Formula; Space group; Functional; Result
orthorhombic IrRu5Ti6; Immm, No. 71; DFT-r2SCAN; "elastic modulus c44 98.9 GPa; elastic modulus c55 160 GPa; elastic modulus c66 98.8 GPa"
monoclinic SnZn2Rb2Te4; C2/m, No. 12; DFT-HSE06; "calculated direct band gap 1.38 eV; calculated energy gap including spin-orbit interaction 0.96 eV; calculated direct gap E_g,dir with spin-orbit coupling included 1.34 eV"
NaPO3NH3; P63; r²SCAN shifted to the HSE06 gap; "refractive index for 589 nm light polarised normal to the c axis 1.58; index of refraction for c-polarized light (589 nm) 1.53"
monoclinic PuSbI6; C2, No. 5; r²SCAN+rVV10 shifted to the HSE06 gap; "static refractive index n(0) 2.24; ε_∞ 5.00; n(589 nm) 2.35; long-wavelength refractive-index anisotropy 0.045; birefringence (λ = 589 nm) 0.056; energy at which direct absorption first reaches 1 per micrometre 2.82 eV"
monoclinic C14H10F2N2; P21/c, No. 14; r²SCAN+rVV10; "B/G 2.34; P-wave velocity V_P 3.71 km/s; transverse sound velocity 1.94 km/s; mean sound speed 2.17 km/s; Debye temperature (Θ_D) 304 K; minimum lattice thermal conductivity 0.94 W/m-K"
monoclinic Ta3Hf2Ge4; P21/c, No. 14; DFT-r2SCAN; calculated energy gap including spin-orbit interaction 0.00 eV
tetragonal In6AgSr; P4/mmm, No. 123; DFT-r2SCAN; "real part of the relative permittivity at 633 nm -6.7; imaginary part of the dielectric function at 633 nm 24"
triclinic CeAg2KCl8; P-1, No. 2; r²SCAN+rVV10; calculated direct band gap 0.21 eV
tetragonal Li2RbTeCl; I4mm, No. 107; r²SCAN+rVV10 shifted to the HSE06 gap; "refractive index for 589 nm light polarised normal to the c axis 1.97; index of refraction for c-polarized light (589 nm) 1.99"
rhombohedral As8Se9; R-3m, No. 166; r²SCAN+rVV10; "reflectance at 450 nm 68 %; reflectance at 550 nm 63 %; reflectance at 633 nm 60 %; reflectance at 650 nm 59 %"
cubic In7Y; Fm-3m, No. 225; DFT-r2SCAN; "ε_2 at 0.5 eV excluding the intraband (Drude) term 184; ε_2 at 0.75 eV excluding the intraband (Drude) term 108; ε_2 at 1 eV excluding the intraband (Drude) term 54; ε_2 at 1.25 eV excluding the intraband (Drude) term 42; ε_2 at 1.5 eV excluding the intraband (Drude) term 35; ε_2 at 2 eV excluding the intraband (Drude) term 18"
LiCu6Al; P-6m2; DFT-r2SCAN; "ε_2 at 3 eV excluding the intraband (Drude) term 7.0; ε_2 at 5 eV excluding the intraband (Drude) term 6.7"